compound & theory & remark & result \\
\hline
cubic SrTiO3(110) on top of monoclinic Pb2O3(100) & r2SCAN+rVV10 & - & work of separation (WoS) 0.805 J/m^2; minimum distance across the interface d_min 2.54 angstrom; interface dipole Δ -0.120 eV \\
cubic HoTl(110) on top of cubic CoSi2(110) & r2SCAN+rVV10 & - & work of separation (WoS) 3.08 J/m^2; minimum distance across the interface d_min 2.82 angstrom; contact potential across the interface -1.24 eV \\
bilayer Mg(OH)2 & r2SCAN+rVV10 & - & reversible work of separation per unit interface area 0.544 J/m^2; tangential stiffness 68.1 GPa/nm; interlayer gap between outermost atomic planes 0.625 angstrom \\
orthorhombic BaTiO3(100) on top of hexagonal MoSe2(0001) & r2SCAN+rVV10 & - & work of separation (WoS) 0.521 J/m^2; minimum distance across the interface d_min 2.98 angstrom \\
fcc Pb(110) on top of rhombohedral GeTe(11-20) & r2SCAN+rVV10 & this method failed a lab check: work of separation & work of separation (WoS) 0.622 J/m^2 \\
cubic TiN(100) on top of tetragonal CrO2(110) & r2SCAN+rVV10 & - & work of separation (WoS) 2.88 J/m^2; minimum distance across the interface d_min 1.77 angstrom; contact potential across the interface -3.19 eV \\
P63/mmc Ti(10-11) on P-4m2 AlGaAs2(100) [zincblende (110)] & r2SCAN+rVV10 & this method failed a lab check: work of separation & work of separation (WoS) 2.73 J/m^2 \\
Cmcm VB(010) on Pm-3m RuAl(100) & r2SCAN+rVV10 & - & work of separation (WoS) 8.95 J/m^2; minimum distance across the interface d_min 2.27 angstrom; contact potential across the interface -0.251 eV \\
bilayer HfGeTe & r2SCAN+rVV10 & this method failed a lab check: work of separation & reversible work of separation per unit interface area 0.429 J/m^2 \\
Fm-3m CaF2(111) on R-3m CdCl2(0001), fit 2 & r2SCAN+rVV10 & - & work of separation (WoS) 0.180 J/m^2; minimum distance across the interface d_min 2.99 angstrom; interface dipole Δ 0.0863 eV \\
R-3m PdCoO2(01-12) on P63/mmc Ti(10-10) & r2SCAN+rVV10 & - & work of separation (WoS) 4.96 J/m^2; minimum distance across the interface d_min 1.90 angstrom; contact potential across the interface 1.10 eV \\
P42/mnm TaO2(100) on Pm-3m ScPt3(111) & r2SCAN+rVV10 & - & work of separation (WoS) 2.42 J/m^2; minimum distance across the interface d_min 2.04 angstrom; contact potential across the interface -0.495 eV \\